DFT results

| Compound | Space group | System | Theory | Remark | Calculated direct band gap [eV] | measured |
|---|---|---|---|---|---|---|
| BaO | P63/mmc | (10-10) surface, 15.6 Å film | DFT-HSE06 | - | 2.779 | bulk BaO (NaCl type, Fm-3m): smallest direct gap 3.98 eV (single crystal, 2 K, direct gap at X point) |
| BaCaCdAs2 | Cmc21 | (100)-oriented surface, film thickness 8.8 Å | HISS | - | 1.371 | - |
| SrAsH | P21/m | (110) surface, 6.3 Å film | HISS | - | 2.268 | - |
| Pb3Sn2SeTe4 | Imm2 | - | DFT-HSE06 | - | 0.574 | - |
| Li3Tl2Br5 | C2/m | (010)-oriented surface, film thickness 8.3 Å | DFT-HSE06 | - | 4.524 | - |
| SrIn2SnO6 | - | (11-20)-oriented slab, around 11 Å in thickness, indices relative to the ordered structure's axes, outermost O exchanged for Se | HSEsol | - | 2.540 | - |
| GeTe2 (germanium ditelluride) | I-42d | - | HSE12 | - | 1.029 | - |
| Pb3TeO4I2 | Amm2 | - | DFT-HSE06 | - | 2.966 | - |
| GeSi6C | R3m | (11-20)-oriented surface, film thickness 3.7 Å | DFT-HSE06 | - | 1.297 | - |
| ZrSnS2Se2 | Pmn21 | 2D sheet, 1 monolayer | MS-B86bl | - | 1.128 | - |
| ZnInGeAs3 | Cm | (010)-oriented surface, film thickness 4.1 Å | DFT-HSE06 | - | 1.916 | - |
| FrLiMgTe2 | I-4m2 | (100)-oriented surface, film thickness 6.9 Å | HISS | doubtful: the cells may differ in a second way, such as a distortion that only some of them made, so their differences needn't come from the stated change | 2.243 | - |